Calculated properties

Within HSE, AgCuHgGeSe4 (I-4) is found to have a calculated direct band gap of 0.399 eV and a hole eff. mass (directional harmonic avg.) of 0.132 m_0.

SrCaPt3Zn (R3m) was studied in BEEF-vdW, where its DOS near EF (about ±0.2 eV) equals 0.325 states/eV per atom.